First-principles data

Q: What does r2SCAN give for orthorhombic beryllium silicon nitride (-0.8% strain applied along the [010] axis)?
A: The strain energy is 0.819 meV per atom and the uniaxial normal stress (compression negative) is -3.655 GPa.

Task: estimate the r2SCAN result for In7AlSb8 (space group Amm2) (-3% uniaxial strain along [010]).
Answer: strain energy 6.501 meV per atom and uniaxial normal stress (compression negative) -2.044 GPa

Q: What does EAM (force field) give for Ti<sub>2</sub>Ta<sub>5</sub> (space group #166) (-1% strain applied along the [11-20] axis)?
A: The strain energy is 0.893 meV per atom and the uniaxial normal stress (compression negative) is -1.617 GPa.

Q: What does MACE-MPA-0 (machine-learned potential) give for Ta2Si (space group I4/mcm) (+2.4% uniaxial strain along [110], other dimensions held)?
A: The strain energy is 11.85 meV per atom and the uniaxial normal stress (compression negative) is 9.380 GPa.

Q: What does HSE06 give for Mg<sub>2</sub>In<sub>4</sub>AlZnSn<sub>4</sub> (space group #23) ((010)-plane biaxial strain: -1%) (remark: doubtful)?
A: The strain energy is 1.564 meV per atom.

Task: estimate the MACE-MPA-0 (machine-learned potential) result for FeZn<sub>6</sub> (space group #225) ((111)-plane biaxial strain: +1%).
Answer: strain energy 1.647 meV per atom and average in-plane stress (tensile positive) 1.719 GPa

Task: estimate the r2SCAN result for Ba<sub>2</sub>LaTaO<sub>6</sub> (space group #14) ((010)-plane biaxial strain: +2.4%).
Answer: strain energy 12.05 meV per atom and average in-plane stress (tensile positive) 4.937 GPa

Q: What does Stillinger-Weber (force field) give for CdZnTe<sub>2</sub> (space group #115) (+1% strain applied along the [110] axis)?
A: The strain energy is 0.415 meV per atom and the uniaxial normal stress (compression negative) is 0.429 GPa.

Task: estimate the r2SCAN+D3(BJ) result for Bi<sub>4</sub>Te<sub>4</sub>SeS (space group #10) (-2.25% strain applied along the [010] axis).
Answer: strain energy 3.252 meV per atom and uniaxial normal stress (compression negative) -1.421 GPa

Q: What does r2SCAN give for AuVF<sub>6</sub> (space group #148) (+2% strain applied along the [0001] axis)?
A: The strain energy is 0.083 meV per atom and the uniaxial normal stress (compression negative) is 0.295 GPa.

Task: estimate the PET-OMat-S (machine-learned potential) result for La<sub>3</sub>TiO<sub>4</sub>Cl<sub>5</sub> (space group #62) ((100)-plane biaxial strain: -1%).
Answer: strain energy 1.370 meV per atom and average in-plane stress (tensile positive) -1.112 GPa

Q: What does GFN1-xTB (tight binding) give for NbW<sub>7</sub> (space group #123) (uniaxial strain ∥ [110]: +3.6%, transverse dimensions constant)?
A: The strain energy is 27.88 meV per atom and the uniaxial normal stress (compression negative) is 14.05 GPa.